Calculated properties

| Formula | Symmetry | Functional | Formation energy from the elements [eV/atom] |
|---|---|---|---|
| (SCl2)(POCl3) | P21/m | r2SCAN+D4 | -0.8 |